Simulation summary

compound & space group & system & method & remark & result & measured \\
\hline
Ba$_2$CuO$_3$ & Immm & - & optB88-vdW+U & doubtful: a missing or small moment may come from starting with too little spin, or none & density of states within about 0.4 eV of the Fermi level 0.131 states/eV per atom & - \\
LaCo$_2$As$_2$ & I4/mmm & (1 0 1)-oriented surface, t$_{film}$ = 7.5 Å & PBEsol & - & work function 4.34 eV & - \\
Ag$_5$Cu$_4$ & Fmmm & (0 1 0)-oriented surface, t$_{film}$ = 4.0 Å & r²SCAN & - & density of states within about 0.2 eV of the Fermi level 0.333 states/eV per atom & - \\
WRuCu$_2$Al$_6$ & Amm2 & - & optB86b-vdW & - & density of states within about 0.4 eV of the Fermi level 0.467 states/eV per atom & - \\
MgCd2Zn2S5 & Cm & (010) surface, 5.9 Å film & r²SCAN+D4 & - & calculated band gap 2.72 eV & - \\
V$_2$MoNi & P4/mmm & - & r²SCAN & - & volume 13.1 Å³/atom & - \\
Ru$_2$Rh$_9$Pt & P4/mmm & - & r²SCAN+D3(BJ) & - & density of states within about 0.4 eV of the Fermi level 1.162 states/eV per atom & - \\
Mg2PdAl & P63/mmc & (0001) surface, 8.6 Å film & r²SCAN & - & mean distance to the nearest neighbour 2.676 Å; distance between the film's outermost nuclei 7.011 Å; shortest distance between two atoms 2.533 Å & - \\
BiSb$_2$GaSe$_6$ & - & cadmium atom occupying a gallium lattice site (CdGa) in a sheet, 1 in every 4 substituted & PBEsol & doubtful & work function 5.49 eV & - \\
TiNbSe & P4/nmm & isolated sheet, 2 monolayers & LDA & - & work function 4.54 eV & - \\
RaBiO$_2$I & Cmcm & tellurium atom occupying an iodine lattice site (TeI), 1 in every 8 substituted & r²SCAN & - & substitution energy 2.37 eV & - \\
Ni2Si3 & P63/mmc & neutral Si vacancy (6-fold site), 40-atom cell, Si-rich & PBEsol & - & formation energy 2.71 eV & - \\
Al8PAs3Sb4 & Pm & In substituting for Al (site 7 of 8), 1 in 16 & r²SCAN0 & - & calculated widest gap near the Fermi level 2.075 eV; calculated gap between filled and empty levels 2.075 eV & - \\
MoRh$_6$Sn & P4/mmm & - & vdW-DF3-opt1 & - & calculated band gap 0.00 eV & - \\
HfRhGe & P31m & Ga substituting for Ge (next to 3 Hf and 6 Rh), 1 in 9 & PET-OMAD-S (machine-learned potential) & - & substitution energy 0.14 eV & - \\
LaIrGe & P6$_3$/mmc & neutral hydrogen in an interstitial position (H$_\text{i}$), 24-atom cell, chemical potentials of the pure elements & PBEsol & - & formation energy -0.40 eV & - \\
Ba$_4$N$_2$HBr & R$\bar{3}$m & (11$\bar{2}$0)-oriented surface, t$_{film}$ = 10.0 Å & LDA & - & ionization potential 1.80 eV & - \\
SrCaPb & Pnma & In substituting for Pb, 1 in 8 & PBEsol & - & substitution energy 0.97 eV & - \\
AgCu & R$\bar{3}$m & (11$\bar{2}$0)-oriented surface, t$_{film}$ = 8.3 Å & HSE06 & - & calculated band gap 0.00 eV & - \\
corundum-type V$_2$O$_3$ & R$\bar{3}$c & - & r²SCAN+SOC & - & density of states within about 0.4 eV of the Fermi level 0.485 states/eV per atom; largest spin moment on one atom 1.903 μB; largest orbital moment on one atom, in size 0.030 μB & ordered moment = 1.2 μB (for V) \\
SrPtGa$_3$ & I4mm & (1 0 0)-oriented surface, t$_{film}$ = 13.1 Å & PBEsol & - & surface energy 1.01 J/m2 & - \\
LuSbI6 & C2 & - & rVV10 & - & hole mass (harmonic mean over directions) 0.873 m_e; shear modulus (Hill average) 7.59 GPa; Young's modulus (Hill average) 19.35 GPa; Poisson's ratio (Hill average) 0.276 & - \\
Li$_2$Pb$_2$S$_3$ & C2/m & - & PBEsol & - & electron effective mass 0.25 m_e & - \\
AuAg$_5$In$_2$ & Pbam & - & r²SCAN & - & density of states within about 0.4 eV of the Fermi level 0.276 states/eV per atom & - \\